Calculated properties

Formula & Case & Method & Remark & Impurity segregation energy with respect to a substitutional lattice site in bulk TiSi$_{2}$ (negative if bound) [eV] \\
\hline
Co-for-Si substitution at the (113) twin interface in TiSi$_{2}$ with the C54 structure & Si-site substitution at a distance of 0.9 Å from the boundary plane, 0.72 nm² per solute atom, lattice parameters ordered a < b < c & r²SCAN & not checked against measurements & -2.51 \\